According to r²SCAN+rVV10, one Pt atom on free-standing graphene with a divacancy whose 4 rim atoms are replaced by N and O in turn (remark: not checked against measurements; leaving the opening costs more) has a trans-sheet penetration energy barrier measured from the deepest adsorption or binding site of 1.26 eV.
At the HSE06+rVV10 on r²SCAN+rVV10 geometries level, one Mn atom on free-standing pristine monolayer GaSe (remark: not checked against measurements) shows a trans-sheet penetration energy barrier measured from the deepest adsorption or binding site of 1.06 eV.
At the r²SCAN+rVV10 level, one Ir atom on free-standing monolayer InSe with one Se vacancy in the upper face (remark: not checked against measurements) shows a trans-sheet penetration energy barrier measured from the deepest adsorption or binding site of 3.51 eV.
According to r²SCAN+rVV10, one Pd adatom on free-standing monolayer 1H-MoS2 with a 21.8° pentagon-heptagon tilt boundary containing S-S bonds (remark: not checked against measurements; assumes that the spin changes freely; leaving the opening costs more) has a trans-sheet penetration energy barrier measured from the deepest adsorption or binding site of 1.24 eV.